DFT results

## Sb2Se2Te in #166, Si_Te, 1 in 7
HSE06+D3(BJ) results
remark: doubtful: the k-mesh, or the interpolation on it, may be too coarse
calculated maximum gap around the Fermi energy: 0.457 eV

## BeNaAgSnSe4 in #82
PET-OMAD-S (machine-learned potential) results
cell volume per atom: 24.7 Å^3/atom

## Mg3ZnO4(0 1 0) slab in #8, 6.6 Å film
HSE06 results
calculated direct gap Eg,dir: 4.107 eV

## tetragonal NaAlH4, neutral Al_Na, 60-atom cell, from the pure elements
PBEsol results
formation energy: 2.68 eV

## V3AsN(1 1 0) slab in #63, 8.8 Å film
r2SCAN results
specific surface energy: 1.91 J/m2

## BaScCuSe3 in #63
PBEsol results
cell volume per atom: 23.2 Å^3/atom

## MgSc2In in Fm-3m, neutral Mg-on-Sc antisite, 32-atom cell
HSE06 results
electronic density of states near the Fermi level (within about 0.4 eV): 0.573 states/eV per atom

## Y3Sc7 in C2/m, (010) surface, 7.0 Å film
PET-MAD-S 1.6 (machine-learned potential) results
specific surface energy: 1.17 J/m2